Computed values

## corundum (Al<sub>2</sub>O<sub>3</sub>), (N<sub>O</sub>–H<sub>i</sub>) defect complex, charge +1, spin 1/2, about C1 symmetry, nucleus: H with 1 N at 1.03 Å, part of the defect, 1.03 Å from the atom with the most spin
PBEsol on HSE06 geometries results
isotropic component of the ¹H hyperfine tensor: -29.3 MHz
¹H anisotropic hyperfine constant b (A∥ = a + 2b): 19.0 MHz
atomic spin population (Voronoi partitioning): 0.025 electrons